Simulation summary

hybrid DFT (HSE06) gives a carbon dopant on an oxygen site in cubic SrTiO3 (Pm-3m) (remark: this charge state isn't settled) a distance between C and its nearest neighbor O in the +6 charge state of 1.27 Å and a C displacement from the ideal lattice site, charge state +6 of 2.58 Å.
DFT (r2SCAN) gives C on O's site in Dy2O3 (Ia-3) a distance between C and its nearest neighbor O in the +6 charge state of 1.39 Å and a C displacement from the ideal lattice site, charge state +6 of 2.66 Å.
DFT (r2SCAN) gives a carbon dopant on an oxygen site in Aurivillius-phase SrBi2Ta2O9 (Cmc21) (on the 8b site with 1 Ta neighbours at a mean 1.89 Å) a distance between C and its nearest neighbor O in the +6 charge state of 1.29 Å, a C displacement from the ideal lattice site, charge state +6 of 1.29 Å, a distance between C and its nearest neighbor Ta in the -2 charge state of 1.95 Å and a C displacement from the ideal lattice site, charge state -2 of 0.23 Å.
hybrid DFT (HSE06) predicts that interstitial C in α-TeO2 (P41212) (remark: this charge state isn't settled) has a distance between C and its nearest neighbor O in the +1 charge state of 1.27 Å.